Simulation summary

- Ta (Im-3m), B migration by the interstitial mechanism, path: the lowest for long-range travel: PBEsol barrier height for migration 1.04 eV
- NiSi (nickel monosilicide) (Pnma), silicon-on-nickel-site plus nickel monovacancy pair: RPBE (remark: the same calculation in r2SCAN missed its lab check on diffusion in compounds; a lower path may exist) E$_{m}$ along c 2.10 eV, activation energy for diffusion along c (formation + migration), stoichiometric crystal at 300 °C 5.26 eV, migration energy along c, referenced to the lowest-energy metastable state on the migration path 2.00 eV
- diffusion of the O vacancy along the (110) twin boundary in monoclinic ZrO2, charge +2: DD-PBE0 (remark: not checked against measurements; no finite-size charge correction; the two grains differ in potential) energy barrier to migration along [001] 0.79 eV, activation energy for in-plane migration normal to [001] 0.92 eV, lowest-direction migration energy relative to bulk 0.05 eV
- MoSi2 (I4/mmm), Cu migration by the interstitial mechanism: r2SCAN (remark: not checked against measurements) E$_{m}$ in the (001) plane 3.39 eV, E$_{m}$ (3D), upper bound 3.86 eV
- monoclinic gallium oxide, S$_{i}$ diffusion, path: the lowest for long-range travel along one line, charge 0: r2SCAN (remark: not checked against measurements) barrier height for migration 0.42 eV
- NbN (P-6m2), Cu migration by the vacancy mechanism, on N's site, paired with a vacancy of N: r2SCAN (remark: not checked against measurements; activation energies built on it missed their lab check) E$_{m}$ in the (001) plane 2.87 eV, E$_{m}$ (3D), upper bound 5.29 eV, highest saddle-point energy for solute jumps, relative to the most stable solute–vacancy pair 0.51 eV
- 4H-silicon carbide (P6$_{3}$mc), silicon-vacancy-assisted migration of silicon-site arsenic, path: the lowest for long-range travel within one plane, charge -2: DD-r2SCAN (remark: not checked against measurements) barrier height for migration 3.10 eV
- θ-Al2O3 (C2/m), Na migration by the interstitial mechanism, path: the lowest for long-range travel along one line, charge +1: HSE06 (remark: not checked against measurements) barrier height for migration 0.34 eV